Computed values

crystal & symmetry & theory & remark & result & experiment \\
\hline
Cr2Au3Cu & P4/mmm & DFT-LDA & not the ground state & density of states within about 0.2 eV of the Fermi level 0.792 states/eV per atom; spin polarisation near the Fermi level 49.32 %; largest spin moment on one atom 3.373 μB & - \\
CsCl-type RhMn & - & rSCAN & - & density of states within about 0.2 eV of the Fermi level 0.845 states/eV per atom; mean Fermi velocity 3.994 10⁵ m/s; spin polarisation near the Fermi level 67.43 %; largest spin moment on one atom 3.718 μB & RhMn (tetragonal CuAu (L1_0) type, P4/mmm): ordered moment 2.3 μB (for Mn, 77 K, neutron diffraction) \\